Simulation summary

Within r2SCAN+rVV10//rev-vdW-DF2, AlH$_{3}$I(ads) → AlH$_{2}$I(ads) + H(ads) on the Cu(111) surface (remark: the same calculation in rev-vdW-DF2 missed its lab check; a bond is so stretched that an adsorbate may be little more than its pieces; the path may not begin at the reactant's pose; the saddle is mainly another motion than the bond's breaking) is found to have an E$_{TS}$ − E$_{IS}$, with the adsorbed reactant as initial state of 0.04 eV.

Within r2SCAN+rVV10, an Co adatom on suspended graphene containing a divacancy (DV) (in its most strongly bound position) (remark: the spin state depends on the k-mesh) is found to have a m$_{Hirshfeld}$(Co) of 1.73 μB and a total spin magnetic moment of 1 μB.